First-principles data

[PBE0@PBE] W3MoO12 (space group No. 38), under uniaxial strain of -2.4% in the [010] direction: calculated bandgap = 2.59 eV
[PBE+D3(BJ)] GaAlSb2 (space group No. 160): frequency of the lowest Γ-point optical mode (negative values denote imaginary frequencies) = 55.25 cm⁻¹
[DFT (PBE)] Hf3ZrSe4Te4, 2D sheet, biaxially strained in plane by +1.5% (remark: doubtful: the gap is so narrow that the bands may be crossed or inverted): calculated bandgap = 0.03 eV
[DFT (PBE)] NiSiAs (space group No. 216): frequency of the lowest Γ-point optical mode (negative values denote imaginary frequencies) = 188.2 cm⁻¹
[PET-OMat-S (machine-learned potential)] Th3Ge2 (space group No. 127), (001) biaxial strain, ε = -0.75% (remark: without LO-TO splitting): highest-frequency Γ mode without LO–TO splitting = 180 cm⁻¹
[DFT (PBE)] SrBaRu2O6 (space group No. 121): average DOS within approximately ±0.2 eV of the Fermi level = 0.435 states/eV per atom, spin polarisation near the Fermi level = -27.69 %, largest local magnetic moment (spin contribution) = 1.012 Bohr magnetons
[DFT (PBEsol)] α-ZnSO4: calculated bandgap = 4.00 eV
[DFT-LDA] CaSnF4 (space group No. 129): calculated lowest direct bandgap = 3.509 eV